Calculated properties

1. wurtzite CdSe (P63mc) with In on 2.78% of the Cd sites (4.9×10²⁰ cm⁻³), periodic array of neutral dopants, at the undoped r2SCAN+rVV10 lattice, no spin-orbit coupling: HSE06 on r2SCAN geometries (remark: not checked against measurements) v_doped/v_undoped (band velocity at the Fermi surface, supercell folding corrected) 0.96, fraction of spectral weight remaining in the unfolded band at the Fermi surface (FS) 83 %, proportion of the band's wavefunction weight on In sites at E = E_F 12 %, site-projected band weight at the Fermi surface (replaced atom, before doping) 1.3 %
2. SiGe (F-43m) with Zn on 3.12% of the Ge sites (7.3×10²⁰ cm⁻³), ordered alloy, periodic array of neutral dopants, at the undoped r2SCAN lattice, no spin-orbit coupling: TASK on r2SCAN geometries (remark: not checked against measurements; the mass is rough, as the band is strongly mixed) v_doped/v_undoped (band velocity at the Fermi surface, supercell folding corrected) 0.96